Computed values

With optB88-vdW, we obtain for a neutral vacant Ag site in Ca5Ag (C2/m, monoclinic) (36-atom supercell, Ca-rich conditions) (remark: doubtful: it includes the strain energy of another functional's geometry) a formation energy of 0.48 eV.
With r²SCAN+SOC, we obtain for Mg replacing Zr in dizirconium silicide (Zr2Si) (I4/mcm, tetragonal) (substitution level 1/16) (remark: doubtful: it includes the strain energy of another functional's geometry) a substitutional energy of 1.83 eV.
With SCAN+rVV10, we obtain for Sr2ZnNBi (P21/m, monoclinic) a calculated bandgap of 0.21 eV.
Calculations on Bi substituting for Si in Ba2CuSi2O7 (P-421m) (1 in 8) with HSE06 yield a substitutional energy of 8.36 eV.
With HSE06, we obtain for ScPd4Ga2Al(10-10) (R-3m, rhombohedral) (5.1 Å slab) (remark: doubtful: it includes the strain energy of another functional's geometry) a surface energy γ of 1.28 J m⁻².
Calculations on ordered Cs0.5Li0.5Br (Immm, orthorhombic) with r2SCAN yield a heat of formation of -1.99 eV per atom.
With BEEF-vdW, we obtain for Nb2IrAl3 (P63/mmc, hexagonal) a heat of formation of -0.63 eV per atom.
Calculations on Ba3In2Ge2(100) (Immm, orthorhombic) (8.9 Å slab) with r2SCAN yield an electron work function of 3.00 eV.
With HSEsol, we obtain for Ni replacing Cu (8-fold site) in Ag5Cu4 (I4/mmm, tetragonal) (x_Ni = 6.25%) a DOS within ~0.4 eV of EF of 0.256 states/eV per atom.
Calculations on La2Y4Sn3O2(101) (I4/mmm, tetragonal) (4.6 Å slab) with vdW-DF2 yield an electron work function of 2.14 eV.
With mBEEF, we obtain for In replacing Al in ordered Ga0.75Al0.25Sb (C2221, orthorhombic) (substitution level 1/4) a calculated largest energy gap near the Fermi level of 0.427 eV and a calculated energy gap between occupied and unoccupied states of 0.427 eV.
Calculations on O substituting for F in LaSF (Pnma) (1 in 8) with PBEsol+SOC yield a total magnetic moment per cell of 0.997 Bohr magnetons, a largest local spin magnetic moment μ_spin of 0.316 Bohr magnetons and a maximum absolute site-resolved orbital moment m_orb of 0.003 Bohr magnetons.
With PBEsol, we obtain for Hf4NbMoC2N4 (P1, triclinic) a heat of formation of -1.23 eV per atom.
Calculations on Hf3Zr2Mn(100) (Cmmm, orthorhombic) (9.7 Å slab) with TM (remark: doubtful: it includes the strain energy of another functional's geometry) yield a surface energy γ of 1.99 J m⁻².
Calculations on CaLaPdAg (Pm, monoclinic) with AM05 yield a DOS within ~0.4 eV of EF of 0.702 states/eV per atom.
Calculations on the (10-11) surface of Rh4Cu (R-3m) (6.9 Å film) with r2SCAN yield a surface energy γ of 2.50 J m⁻².
Calculations on MgNi(10-10) (P63/mmc, hexagonal) (8.6 Å slab) with PBEsol yield a DOS within ~0.2 eV of EF of 0.674 states/eV per atom.
With r2SCAN, we obtain for Au replacing Pt in RuPtAl2 (P4/mmm, tetragonal) (substitution level 1/8) a cell parameter a of 4.179 Å, a unit-cell edge length c of 3.135 Å, an average of the 8 shortest interatomic distances from the doping site of 2.653 Å and a volumetric strain based on volume per atom of 0.625 %.
With TM, we obtain for a neutral vacant Mo site in ZrTiMoPd (F-43m, cubic) (32-atom cell, chemical potentials of the pure elements) (remark: doubtful: it includes the strain energy of another functional's geometry) a formation energy of 1.23 eV.
With PBEsol, we obtain for Sb replacing Nb in Heusler NbCo2Al (substitution level 1/8) a substitutional energy of 1.29 eV.
Calculations on PtCuGa4 (P4/mmm, tetragonal) with HSE06 yield a calculated bandgap of 0.00 eV.
With r2SCAN, we obtain for Ti8Ta(110) (I4/mmm, tetragonal) (12.2 Å slab) a DOS within ~0.2 eV of EF of 1.912 states/eV per atom.
Calculations on Os substituting for Ru in Sc4RuAg (P4/mmm) (1 in 4) with LDA yield a DOS within ~0.4 eV of EF of 1.250 states/eV per atom.
With PBEsol, we obtain for In3Te(001) (Pnma, orthorhombic) (6.5 Å slab) a mean NN distance of 3.012 Å, a geometric slab thickness excluding atomic radii of 5.021 Å and a minimum distance between any two atoms of 2.970 Å.
With r²SCAN+SOC, we obtain for Sc4AuGa3 (P4/mmm, tetragonal) a DOS within ~0.4 eV of EF of 0.602 states/eV per atom.
Calculations on SrLaPd2As2 (P-3m1, trigonal) with HSE06 yield a DOS within ~0.2 eV of EF of 0.186 states/eV per atom.
With r2SCAN, we obtain for a neutral C interstitial in Ni3Fe (Cm) (32-atom cell) a maximum host-atom displacement of 0.103 Å.
With HSE12s, we obtain for BaPt3(10-10) (R-3m, rhombohedral) (3.9 Å slab) a calculated bandgap of 0.00 eV.
Calculations on YMnPdSi2(100) (I-4m2, tetragonal) (8.0 Å slab) with r2SCAN yield a surface energy γ of 1.22 J m⁻².
Calculations on the (110) surface of CaMoO4 (I41/amd) (7.8 Å film) with PBEsol yield a VBM depth below vacuum of 7.66 eV.
Calculations on Cu replacing Mn in RbMnI3 (P63/mmc, hexagonal) (substitution level 1/6) with PBEsol yield a total magnetic moment per cell of 4 Bohr magnetons and a largest local spin magnetic moment μ_spin of 4.249 Bohr magnetons.
Calculations on a neutral Al antisite on the As site (next to 1 Al, 1 Ga and 2 In) in In2GaAl3As6 (P31m, trigonal) (36-atom supercell) with LDA (remark: doubtful) yield a total magnetic moment per cell of 0.172 Bohr magnetons and a largest local spin magnetic moment μ_spin of 0.012 Bohr magnetons.